Simulation summary

compound; case; theory; remark; σ_max (total electron-impact ionization) [Å²]; electron kinetic energy at the ionisation cross-section peak (E_peak) [eV]
gaseous Fe(CO)4(OH2); name: aquatetracarbonyliron; binary-encounter-Bethe (BEB) theory on G0W0 levels//ωB97X-D3(BJ); not checked against measurements; 19.0; 96